DFT results

compound & symmetry & case & theory & result \\
\hline
Ti3Fe3GaGe2 & P-62m & - & r2SCAN & E_f -0.44 eV per atom \\
Zr4NbWN6 & Pm & - & r2SCAN & bulk modulus K 288 GPa \\
CaZrP2 & R-3m & - & r2SCAN & atomic volume 21.3 Å³ per atom \\
Ti2TaC3 & Pnma & - & r2SCAN & magnetic moment per atom 0.00 μB per atom \\
CuZr2N3 & R-3m & - & HSE06 & K_HSE06 201 GPa; shear modulus (HSE06) 59 GPa; elastic modulus E at the HSE06 level 161 GPa \\
MnVO3 & Cmcm & - & r2SCAN+U & bulk modulus K 119 GPa \\
ZrMn3Si8B48 & Pm & - & r2SCAN & ρ_calc 2.95 g cm⁻³; ΔE vs. competing phases 54 meV atom⁻¹; cohesive energy 5.91 eV per atom; DOS at EF 0.10 per eV per atom \\
(110)-oriented niobium(IV) oxide surface & I41/a & - & r2SCAN & work function 3.87 eV \\
B46C13 & P1 & - & r2SCAN & E_f -0.11 eV per atom \\
WNi3P5 & Pmn21 & - & r2SCAN+rVV10 & magnetic moment per atom 0.00 μB per atom \\
Ag6Sn & P3 & non-spin-polarized & r2SCAN & ρ_calc 10.02 g cm⁻³; cohesive energy 2.91 eV per atom; DOS at EF 0.294 per eV per atom \\
NiCoScF7 & P21212 & - & r2SCAN+U & maximum magnetic moment on an individual atom 2.65 μ_B; magnetization 0.00 T; E(lowest non-FM order) − E(FM) -16 meV per magnetic atom \\